Computed values

1. HfF4(100), top Hf atom (originally bonded to 6 F) carrying 1 Cl (the surface has 1 F fewer), lateral cell area of 1.52 nm²: r²SCAN+rVV10 net Bader charge on the Hf atom 2.82 e, displacement of the Hf atom toward the vacuum 0.00 Å, minimum Hf-surface bond length 2.00 Å, remaining back-bond count of the Hf atom to the surface 5
2. fluorinated (-111) surface of monoclinic HfO2 with 18.3 F atoms per nm², top Hf atom (originally bonded to already come out onto the surface, 6.3 Å from its site, and has 6 F) carrying 3 hfac (the surface has 3 F fewer), on a reconstructed surface, cell area 1.31 nm²: r²SCAN+rVV10 (remark: crowded by its periodic images; the surface has many rebuilt forms, and lower ones may exist; the surface is metastable, as it has a lower form) net Bader charge on the Hf atom 2.87 e, overall QTAIM (Bader) charge of the ligands -2.05 e, displacement of the Hf atom toward the vacuum 0.09 Å, minimum Hf-surface bond length 2.20 Å, remaining back-bond count of the Hf atom to the surface 3
3. amorphous HfOF2, top Hf atom (originally bonded to 6 F) carrying 3 CH3 (the surface has 3 F fewer), lateral cell area of 1.39 nm²: r²SCAN+rVV10 (remark: one site of one small amorphous model) net Bader charge on the Hf atom 2.47 e, overall QTAIM (Bader) charge of the ligands -1.55 e, displacement of the Hf atom toward the vacuum -0.01 Å, minimum Hf-surface bond length 2.08 Å, remaining back-bond count of the Hf atom to the surface 3
4. amorphous HfO2 with 6.7×10¹⁴ F atoms/cm², top Hf atom (originally bonded to 5 F and 1 O) carrying 4 NMe2 (the surface has 4 F fewer), lateral cell area of 1.19 nm²: r²SCAN+rVV10 (remark: a state may be metastable; one patch of a glass that a learned potential made; the surface is metastable, as it has a lower form) net Bader charge on the Hf atom 2.55 e, overall QTAIM (Bader) charge of the ligands -2.32 e, displacement of the Hf atom toward the vacuum 1.15 Å, minimum Hf-surface bond length 2.12 Å, remaining back-bond count of the Hf atom to the surface 2
5. rhombohedral LiNbO3 (R3c, no. 161), Hf_Nb: r2SCAN Bader charge on Hf for defect charge state q = +3 2.67 e, Bader charge on Hf for defect charge state q = -1 2.71 e
6. HfF4(100) with a single extra HfF4 formula unit, added Hf atom (originally bonded to 6 F) carrying 1 I (the surface has 1 F fewer), lateral cell area of 1.52 nm²: r²SCAN+rVV10 net Bader charge on the Hf atom 2.79 e, displacement of the Hf atom toward the vacuum 0.24 Å, minimum Hf-surface bond length 2.05 Å, remaining back-bond count of the Hf atom to the surface 3
7. normal spinel MgAl2O4, Hf_Al: r2SCAN Bader charge on Hf for defect charge state q = +1 2.68 e
8. anatase TiO2, Hf_Ti: r2SCAN Bader charge on Hf for defect charge state q = 0 2.71 e